Computed values

dicobalt hexacarbonyl tert-butylacetylene adsorbed on bare β-Ga2O3(010) (coverage 0.73 per nm², intact) was studied in r²SCAN+rVV10 (remark: the surface is metastable, as it has a lower form), where its shortest bond from adsorbate Co to surface Ga equals 2.46 Å, its shortest bond from adsorbate C to surface Ga equals 2.30 Å, its shortest bond from adsorbate O to surface Ga equals 1.98 Å, its shortest bond from adsorbate C to surface O equals 1.34 Å, its largest change in Co-C bond length on adsorption equals 0.176 Å and its largest change in C-O bond length on adsorption equals 0.108 Å.